First-principles data

Ca2Pt3PdAl4 in #115 by AM05 → density of states N(E) averaged over approximately E_F ± 0.4 eV 0.481 states/eV per atom
Nb2Cr3Si in #194 by BEEF-vdW → density of states N(E) averaged over approximately E_F ± 0.4 eV 0.638 states/eV per atom
HfCu2Al in #194, (10-10) surface plane, 3.6 Å film by r2SCAN → density of states N(E) averaged over approximately E_F ± 0.2 eV 0.816 states/eV per atom
VRuPtNi in #47, Ti dopant on a vanadium site, 1 in 8 by r2SCAN → substitution energy E_sub -1.19 eV
Al4NP3 in Amm2, Zn substituting for Al (next to 4 P), 1 in 24 by BLYP (remark: doubtful: it includes the strain energy of another functional's geometry) → substitution energy E_sub 1.99 eV
V2W in #227 by r2SCAN → density of states N(E) averaged over approximately E_F ± 0.4 eV 0.584 states/eV per atom
La2Ir4CuSi3 in P-4m2 by HSEsol → density of states N(E) averaged over approximately E_F ± 0.4 eV 0.408 states/eV per atom
ordered Cd0.25Zn0.75Se0.5Te0.5 in #8, (010) surface plane, 6.3 Å film by r2SCAN → surface formation energy 0.31 J m⁻²
BeZn2Te3 in #44, (100) surface plane, 4.2 Å film by MS0 → calculated E_g^dir 2.735 eV
ZrCo2P2 in #139 by PBEsol → magnetic moment 0.20 μ_B/atom
Hf4NiAl in #97, Zn dopant on an Al site, 1 in 4 by r2SCAN → substitution energy E_sub 0.40 eV
ordered Cd0.8Zn0.2S0.8Se0.2 in #8, neutral S vacancy (site 3 of 4), 30-atom cell, from the pure elements by r2SCAN+D4 → E_form 3.36 eV